Calculated properties

* NiS$_6$F$_2$ (space group C2/m): DFT-HSE06 computed smallest valence-to-conduction band separation at the same k-point 2.94 eV, computed electronic band gap E$_g$ with SOC included 2.59 eV